Relaxed structures from a DFT study of an adatom of Na on free-standing monolayer 2H-WSe2

They can include metastable forms and reference structures, such as a clean host or a free molecule. Learned potentials proposed many of the starting structures, and made any amorphous part.

A slab (NaSe72W36, charge -2, net moment 1 μB), relaxed in r2SCAN+rVV10:
109
Lattice="19.7951 0 0 -9.8975 17.143 0 0 0 19" pbc="T T F"
Se 0.006 1.893 6.695
Se 3.304 1.899 6.681
Se 6.604 1.899 6.678
Se 9.9 1.898 6.671
Se 13.202 1.899 6.677
Se 16.498 1.898 6.68
Se -1.646 4.752 6.684
Se 1.655 4.751 6.671
Se 4.954 4.756 6.679
Se 8.253 4.755 6.663
Se 11.552 4.757 6.675
Se 14.849 4.754 6.666
Se -3.294 7.611 6.676
Se 0.003 7.609 6.675
Se 3.305 7.611 6.675
Se 6.602 7.612 6.671
Se 9.903 7.612 6.673
Se 13.199 7.612 6.672
Se -4.945 10.472 6.678
Se -1.645 10.469 6.664
Se 1.655 10.471 6.676
Se 4.954 10.469 6.664
Se 8.254 10.471 6.678
Se 11.55 10.468 6.665
Se -6.597 13.328 6.683
Se -3.299 13.328 6.676
Se 0.005 13.327 6.674
Se 3.305 13.328 6.675
Se 6.609 13.328 6.684
Se 9.899 13.325 6.68
Se -8.246 16.189 6.698
Se -4.947 16.186 6.671
Se -1.646 16.186 6.677
Se 1.654 16.184 6.665
Se 4.957 16.19 6.685
Se 8.257 16.186 6.679
W 3.325 -0.001 8.345
W 4.955 2.85 8.338
W 11.547 2.849 8.333
W 18.139 2.847 8.345
W 1.665 2.862 8.345
W 8.256 2.861 8.333
W 14.849 2.863 8.338
W 0.017 5.704 8.339
W 3.293 5.704 8.336
W 6.617 5.707 8.333
W 9.891 5.703 8.332
W 13.211 5.706 8.333
W 16.484 5.703 8.336
W -1.643 8.576 8.333
W 1.652 8.562 8.333
W 4.956 8.574 8.332
W 8.25 8.56 8.333
W 11.553 8.573 8.333
W 14.848 8.562 8.333
W -3.282 11.42 8.333
W -0.007 11.418 8.332
W 3.316 11.419 8.333
W 6.591 11.412 8.336
W 9.915 11.415 8.337
W 13.187 11.413 8.336
W -4.944 14.292 8.339
W -1.647 14.276 8.333
W 1.655 14.29 8.333
W 4.951 14.277 8.339
W 8.259 14.288 8.345
W 11.544 14.267 8.345
W -3.306 17.132 8.336
W 0.016 17.135 8.333
W 3.288 17.134 8.336
W 6.616 17.14 8.346
W 9.885 17.129 8.357
Se 0.006 1.914 10.006
Se 3.312 1.904 10.008
Se 6.609 1.9 9.993
Se 9.9 1.898 9.994
Se 13.197 1.901 9.995
Se 16.489 1.903 10.01
Se -1.649 4.764 9.996
Se 1.658 4.763 10.009
Se 4.958 4.761 9.992
Se 8.254 4.756 10.001
Se 11.55 4.758 9.99
Se 14.845 4.758 10.005
Se -3.294 7.614 9.991
Se 0.003 7.614 9.995
Se 3.306 7.615 9.992
Se 6.602 7.612 9.994
Se 9.903 7.61 9.991
Se 13.199 7.612 9.993
Se -4.943 10.47 9.99
Se -1.644 10.47 10.001
Se 1.654 10.472 9.989
Se 4.951 10.467 10.003
Se 8.253 10.466 9.992
Se 11.552 10.463 10.005
Se -6.589 13.319 9.998
Se -3.295 13.326 9.994
Se 0.005 13.326 9.991
Se 3.3 13.325 9.995
Se 6.6 13.319 9.997
Se 9.9 13.315 10.009
Se -8.227 16.178 10.003
Se -4.935 16.182 10.01
Se -1.643 16.185 9.99
Se 1.65 16.183 10.003
Se 4.945 16.186 9.996
Se 8.237 16.176 10.023
Na 0.028 0.009 12.337

A slab (NaSe72W36, charge -2, net moment 1 μB), relaxed in r2SCAN+rVV10:
109
Lattice="19.7951 0 0 -9.8975 17.143 0 0 0 19" pbc="T T F"
Se 0.004 1.9 6.706
Se 3.305 1.903 6.671
Se 6.602 1.907 6.69
Se 9.902 1.902 6.668
Se 13.202 1.907 6.69
Se 16.498 1.903 6.671
Se -1.643 4.752 6.697
Se 1.652 4.753 6.698
Se 4.956 4.756 6.69
Se 8.251 4.759 6.685
Se 11.553 4.758 6.684
Se 14.847 4.757 6.691
Se -3.295 7.618 6.687
Se 0.004 7.614 6.672
Se 3.303 7.618 6.687
Se 6.602 7.617 6.668
Se 9.901 7.618 6.684
Se 13.201 7.617 6.668
Se -4.944 10.473 6.687
Se -1.647 10.473 6.687
Se 1.656 10.472 6.687
Se 4.952 10.473 6.688
Se 8.256 10.472 6.69
Se 11.547 10.472 6.69
Se -6.6 13.336 6.697
Se -3.297 13.332 6.672
Se 0.004 13.333 6.687
Se 3.305 13.332 6.672
Se 6.607 13.336 6.697
Se 9.901 13.329 6.672
Se -8.246 16.189 6.707
Se -4.952 16.19 6.698
Se -1.644 16.187 6.687
Se 1.653 16.188 6.688
Se 4.96 16.189 6.696
Se 8.255 16.19 6.709
W 6.606 0 8.347
W 9.901 0.016 8.344
W 13.199 0 8.347
W 4.936 2.845 8.349
W 8.27 2.848 8.344
W 11.533 2.848 8.344
W 14.867 2.844 8.349
W -3.297 5.714 8.347
W 3.308 5.714 8.347
W 6.605 5.732 8.344
W 9.903 5.712 8.342
W 13.196 5.732 8.344
W -1.63 8.561 8.345
W 1.638 8.561 8.345
W 4.969 8.559 8.344
W 8.237 8.556 8.344
W 11.566 8.556 8.344
W 14.835 8.56 8.344
W -6.594 11.423 8.347
W -3.295 11.444 8.345
W 0.005 11.427 8.344
W 3.302 11.444 8.345
W 6.604 11.423 8.347
W 9.901 11.445 8.349
W -1.66 14.274 8.345
W 1.668 14.274 8.345
W 0.007 -0.001 8.37
W 3.305 0.031 8.357
W 16.495 0.031 8.357
W 1.683 2.839 8.357
W 18.119 2.84 8.356
W 0.003 5.731 8.351
W -4.929 14.273 8.351
W 4.937 14.274 8.351
W 8.279 14.263 8.357
W 11.523 14.264 8.357
Se 0.004 1.922 10.018
Se 3.314 1.909 10.042
Se 6.608 1.908 10.004
Se 9.902 1.902 10.02
Se 13.195 1.908 10.004
Se 16.489 1.909 10.042
Se -1.647 4.763 10.007
Se 1.656 4.764 10.007
Se 4.96 4.761 10.004
Se 8.252 4.76 10.001
Se 11.551 4.759 10.002
Se 14.843 4.762 10.003
Se -3.296 7.621 10.003
Se 0.004 7.62 10.021
Se 3.304 7.621 10.003
Se 6.603 7.616 10.02
Se 9.901 7.616 10.002
Se 13.201 7.617 10.02
Se -4.942 10.471 10.003
Se -1.647 10.473 10.002
Se 1.655 10.473 10.003
Se 4.95 10.471 10.003
Se 8.254 10.466 10.004
Se 11.549 10.466 10.003
Se -6.592 13.327 10.007
Se -3.292 13.329 10.021
Se 0.004 13.332 10.003
Se 3.3 13.329 10.022
Se 6.599 13.327 10.008
Se 9.901 13.318 10.042
Se -8.227 16.178 10.018
Se -4.94 16.188 10.006
Se -1.642 16.187 10.003
Se 1.65 16.187 10.003
Se 4.948 16.187 10.008
Se 8.236 16.18 10.017
Na -9.892 17.14 12.332

A slab (NaSe72W36, charge -2, net moment 3 μB), relaxed in r2SCAN+rVV10:
109
Lattice="19.7951 0 0 -9.8975 17.143 0 0 0 19" pbc="T T F"
Se 6.597 1.902 6.64
Se 9.896 1.903 6.649
Se 13.195 1.905 6.645
Se 4.946 4.759 6.649
Se 8.247 4.759 6.647
Se 11.544 4.76 6.649
Se -3.3 7.614 6.645
Se 3.298 7.617 6.64
Se 6.597 7.618 6.647
Se 9.896 7.617 6.639
Se 13.196 7.618 6.649
Se -4.951 10.474 6.649
Se -1.65 10.473 6.65
Se 1.647 10.473 6.649
Se 4.948 10.474 6.648
Se 8.245 10.473 6.649
Se 11.547 10.474 6.649
Se -6.602 13.333 6.645
Se -3.302 13.333 6.65
Se -0.002 13.332 6.641
Se 6.599 13.33 6.645
Se -1.653 16.188 6.649
Se -0.003 1.902 6.654
Se 3.298 1.906 6.654
Se 16.497 1.904 6.667
Se -1.652 4.755 6.661
Se 1.651 4.758 6.654
Se 14.844 4.758 6.654
Se -0.001 7.614 6.654
Se 3.3 13.335 6.654
Se 9.894 13.332 6.654
Se -8.255 16.191 6.661
Se -4.953 16.19 6.654
Se 1.652 16.19 6.653
Se 4.95 16.19 6.659
Se 8.248 16.19 6.666
W 0.001 0.011 8.325
W 3.296 0.002 8.315
W 6.598 0.007 8.308
W 13.196 0.011 8.314
W -1.638 2.852 8.325
W 1.646 2.854 8.315
W 4.959 2.852 8.309
W 8.239 2.851 8.306
W 11.549 2.852 8.309
W 14.827 2.854 8.314
W -3.304 5.72 8.315
W 0.001 5.709 8.315
W 3.301 5.724 8.309
W 6.597 5.712 8.305
W 9.895 5.722 8.306
W 13.191 5.714 8.309
W -4.943 8.566 8.309
W -1.659 8.565 8.31
W 1.657 8.566 8.308
W 4.94 8.565 8.306
W 8.254 8.564 8.305
W 11.537 8.565 8.306
W -6.599 11.434 8.309
W -3.301 11.426 8.308
W -0.002 11.435 8.308
W 3.296 11.425 8.308
W 6.596 11.431 8.309
W 9.896 11.423 8.309
W -8.245 14.277 8.315
W -4.958 14.28 8.31
W -1.644 14.28 8.308
W 1.639 14.279 8.309
W 4.959 14.278 8.314
W 8.238 14.269 8.314
W -0.004 17.141 8.308
W 6.592 17.139 8.324
Se 0.007 1.908 9.99
Se 3.307 1.908 9.974
Se 6.6 1.903 9.975
Se 9.893 1.904 9.967
Se 13.185 1.905 9.982
Se 16.487 1.908 9.978
Se -1.652 4.768 9.98
Se 1.657 4.765 9.974
Se 4.95 4.761 9.967
Se 8.247 4.76 9.964
Se 11.54 4.762 9.967
Se 14.838 4.765 9.973
Se -3.302 7.62 9.977
Se 0 7.62 9.968
Se 3.3 7.619 9.975
Se 6.598 7.618 9.964
Se 9.895 7.617 9.973
Se 13.193 7.62 9.967
Se -4.951 10.474 9.967
Se -1.65 10.475 9.967
Se 1.647 10.474 9.967
Se 4.947 10.471 9.967
Se 8.245 10.469 9.966
Se 11.548 10.471 9.967
Se -6.598 13.329 9.977
Se -3.3 13.332 9.967
Se -0.003 13.331 9.975
Se 3.296 13.33 9.967
Se 6.595 13.321 9.982
Se 9.897 13.323 9.973
Se -8.244 16.184 9.98
Se -4.947 16.189 9.969
Se -1.653 16.188 9.967
Se 1.646 16.188 9.968
Se 4.938 16.183 9.98
Se 8.246 16.179 9.978
Na 18.164 0.953 12.361

A slab (NaSe72W36, charge -2, net moment 1 μB), relaxed in r2SCAN+rVV10:
109
Lattice="19.7951 0 0 -9.8975 17.143 0 0 0 19" pbc="T T F"
Se -0.007 1.9 6.643
Se 6.594 1.903 6.635
Se 9.892 1.906 6.649
Se 13.189 1.905 6.635
Se 4.945 4.761 6.648
Se 8.245 4.761 6.645
Se 11.541 4.761 6.649
Se -3.303 7.614 6.64
Se 3.294 7.618 6.636
Se 6.594 7.621 6.646
Se 9.893 7.618 6.633
Se 13.192 7.621 6.649
Se -4.954 10.475 6.649
Se -1.653 10.474 6.649
Se 1.645 10.475 6.649
Se 4.946 10.474 6.648
Se 8.243 10.475 6.649
Se 11.544 10.475 6.647
Se -6.607 13.335 6.641
Se -3.305 13.335 6.65
Se -0.005 13.332 6.637
Se 6.595 13.329 6.637
Se -1.655 16.19 6.649
Se 3.293 1.912 6.658
Se 16.495 1.908 6.667
Se -1.654 4.756 6.659
Se 1.651 4.757 6.655
Se 14.842 4.759 6.653
Se -0.004 7.616 6.653
Se 3.298 13.338 6.654
Se 9.89 13.335 6.656
Se -8.257 16.193 6.66
Se -4.955 16.191 6.653
Se 1.65 16.191 6.653
Se 4.948 16.192 6.66
Se 8.248 16.193 6.664
W 0 0.019 8.324
W 3.296 0.002 8.314
W 6.595 0.013 8.308
W 9.893 -0.001 8.307
W 13.192 0.02 8.313
W 11.553 2.85 8.307
W -1.63 2.851 8.323
W 1.628 2.85 8.315
W 4.965 2.854 8.309
W 8.23 2.852 8.305
W 14.813 2.851 8.311
W -3.305 5.723 8.313
W 0.001 5.711 8.314
W 3.301 5.73 8.309
W 6.596 5.714 8.305
W 9.892 5.727 8.304
W 13.19 5.716 8.307
W -4.941 8.565 8.307
W -1.667 8.565 8.309
W 1.659 8.565 8.308
W 4.932 8.564 8.305
W 8.256 8.564 8.305
W 11.529 8.565 8.305
W -6.603 11.439 8.307
W -3.303 11.427 8.307
W -0.005 11.44 8.307
W 3.296 11.427 8.307
W 6.594 11.438 8.308
W 9.895 11.423 8.308
W -8.243 14.28 8.314
W -4.967 14.279 8.309
W -1.642 14.28 8.307
W 1.631 14.279 8.309
W 4.965 14.275 8.313
W 8.224 14.27 8.313
W 6.596 17.141 8.323
Se 0.001 1.906 10.001
Se 3.303 1.912 9.97
Se 6.598 1.904 9.979
Se 9.89 1.907 9.964
Se 13.181 1.907 9.987
Se 16.484 1.914 9.972
Se -1.655 4.77 9.978
Se 1.656 4.766 9.972
Se 4.948 4.763 9.966
Se 8.246 4.762 9.964
Se 11.538 4.763 9.963
Se 14.836 4.764 9.969
Se -3.305 7.619 9.979
Se -0.003 7.622 9.966
Se 3.296 7.621 9.979
Se 6.596 7.62 9.963
Se 9.892 7.617 9.976
Se 13.19 7.622 9.964
Se -4.954 10.475 9.965
Se -1.653 10.476 9.966
Se 1.644 10.475 9.965
Se 4.945 10.472 9.965
Se 8.243 10.471 9.964
Se 11.545 10.472 9.966
Se -6.602 13.33 9.979
Se -3.303 13.334 9.965
Se -0.006 13.331 9.978
Se 3.294 13.334 9.965
Se 6.592 13.32 9.987
Se 9.892 13.327 9.969
Se -8.246 16.186 9.979
Se -4.949 16.189 9.968
Se -1.654 16.189 9.965
Se 1.645 16.19 9.966
Se 4.937 16.186 9.976
Se 8.247 16.182 9.977
Na 18.114 0.929 12.367
